At the HSE06@PBE level, InAl3P2As2 (#25) shows a calculated band gap of 1.8 eV. At the PBEsol level, AgMgHBr2 (#10) shows a formation energy of -0.6 eV per atom. At the MACE-MPA-0 (machine-learned potential) level, InGaAl3N5 (R3m) (+2% biaxial strain in the (0001) plane) shows an energy relative to the unstrained cell of 11.43 meV/atom and a mean in-plane stress, positive in tension of 7.585 GPa. According to r2SCAN+D3(BJ), ordered Si0.5Sn0.5O2 (#65) has a calculated smallest direct gap of 3.111 eV. At the TASK level, AlGaP2 (P-4m2) shows an electron effective mass of 0.41 electron masses. At the r2SCAN level, Al2PAs (P-4m2) (remark: without LO-TO splitting) shows a highest zone-center phonon of 418 cm⁻¹. Experimentally, unstrained CdS (P63mc) has a static permittivity of 9.53 (single crystal, SAW substrate). At the PBEsol level, zinc-blende CdS (F-43m) (-1.5% biaxial strain in the (110) plane, other dimensions held) (remark: doubtful) shows a static dielectric constant of 9. According to SevenNet-l3i5 (machine-learned potential), Cs2DyCuCl6 (#225) has a formation energy of -1.8 eV per atom.